Computed values

## Ti4La2O11 in C2/c, #15
r2SCAN results
mean phonon frequency (La): 127 cm-1
mean phonon frequency (Ti): 320 cm-1
mean phonon frequency (O): 424 cm-1

## CuLaOS in P4/nmm, #129
r2SCAN results
mean phonon frequency (La): 138 cm-1
mean phonon frequency (Cu): 86 cm-1
mean phonon frequency (O): 387 cm-1
mean phonon frequency (S): 216 cm-1